First-principles data

Task: estimate the PBEsol on HSE06 geometries result for a vacancy–vacancy defect pair (VO–VO) in hafnon (HfSiO₄) (charge -1, spin 1/2, about C1 symmetry) (remark: this charge is never the stable one).
Answer: spin population summed over all Hf atoms 0.51 electrons, spin population summed over all O atoms 0.28 electrons and spin population summed over all Si atoms 0.20 electrons